DFT results

| Compound | System | Method | Wiberg bond order from Ge to Cl | Wiberg bond order from Ge to hydroxide |
|---|---|---|---|---|
| aqueous [GeCl2(OH)]⁻ | trigonal pyramidal, singlet | ωB97M-V/SMD//B3LYP-D4 with no outer waters | 0.69 | 0.76 |